Calculated properties

Q: What does DFT (r2SCAN) give for ScMnH<sub>5</sub> (C2/c, #15) (remark: doubtful)?
A: The volume is 7.1 A^3/atom.

Task: estimate the DFT-PBEsol result for Hg<sub>2</sub>Sn<sub>2</sub>S<sub>3</sub>Te (P4mm, #99).
Answer: spectral reflectance at 589 nm 51.34 %, refractive index at a wavelength of 589 nm 3.766, k at 589 nm 2.870, refractive index at a wavelength of 193 nm 1.147 and k at 193 nm 1.658